Calculations on In$_{4}$Ga$_{2}$SbAs$_{5}$ (space group Pmm2) with r2SCAN meta-GGA yield a formation energy per atom of -0.4 eV atom⁻¹. Calculations on the strontium nickel aluminum silicide SrNi$_{2}$AlSi (space group P4/nmm) with r2SCAN meta-GGA yield a formation energy per atom of -0.6 eV atom⁻¹. Calculations on BaLaAlTiO$_{6}$ (space group Pmmm) with r2SCAN meta-GGA yield a B$_{0}$ of 192 GPa. Calculations on Sc3Ni2Ga9 (space group Immm) with r2SCAN meta-GGA yield a mean atomic volume of 16 Å³/atom. With r2SCAN meta-GGA, we obtain for B2 ScAl (space group Pm-3m) an average energy of a set of vacancies of 0.92 eV. With r2SCAN+U, we obtain for Ba₄CeMn₃(PO₄)₈ (space group No. 12) (remark: the magnetic order is undecided) a maximum on-site magnetic moment of 2.64 μB, a saturation magnetization of 0.05 T and a min(E$_{non}$-FM) − E$_{FM}$ of -3 meV per magnetic atom. With r2SCAN meta-GGA, we obtain for the thorium gold hydride ThAuH (space group Cmcm) a formation energy E$_{f}$ of the most favorable swap defect between two different elements of 3.34 eV. Calculations on CsC8 (space group P63/mmc) with r2SCAN meta-GGA yield a ρ$_{calc}$ of 2.93 g/cc, a formation energy ΔE$_{cp}$ relative to the most competing phases of 18 meV/atom, a crystal binding energy relative to isolated atoms of 6.91 eV atom⁻¹ and a total density of states (TDOS) at E$_{F}$ of 0.29 per eV per atom. With r2SCAN+rVV10, we obtain for o-MgB$_{12}$C$_{2}$ a mean atomic volume of 7 Å³/atom. Calculations on HfTe4 (space group P21/m) with r2SCAN+rVV10 yield a B$_{0}$ of 24 GPa. With r2SCAN+rVV10, we obtain for hexagonal yttrium oxysulfide a magnetization M of 0.0 Bohr magnetons per atom. With G0W0 from r2SCAN (with r2SCAN's spin-orbit coupling added), we obtain for GaSi$_{3}$C$_{3}$N (space group R3m) a smallest direct bandgap in single-shot GW (G₀W₀) with spin–orbit effects of 4.03 eV and a calculated G₀W₀+SOC gap difference E$_{g}$(direct) − E$_{g}$(fundamental) of 1.09 eV. Calculations on V2Ni2Pt (space group Immm) with r2SCAN meta-GGA yield a formation energy ΔE$_{cp}$ relative to the most competing phases of 59 meV/atom and a total density of states (TDOS) at E$_{F}$ of 0.80 per eV per atom. Calculations on N9 Na1 Sc9 (space group #123) with r2SCAN meta-GGA yield a B$_{0}$ of 138 GPa. With r2SCAN meta-GGA, we obtain for witherite (barium carbonate) a ρ$_{calc}$ of 4.30 g/cc, a formation energy ΔE$_{cp}$ relative to the most competing phases of -391 meV/atom and a crystal binding energy relative to isolated atoms of 6.09 eV atom⁻¹. When it is measured, the density is 4.291 g/cm³ (witherite, measured specific gravity). With r2SCAN meta-GGA, we obtain for the (011) surface of CoIrGe2 (space group P21/m) (slab: large) an adsorption energy E$_{ads}$ of H at the r2SCAN level of -0.57 eV, an adsorption energy E$_{ads}$ of S at the r2SCAN level of -1.15 eV and a difference in adsorption energies (H minus S) at the r²SCAN level of 0.58 eV.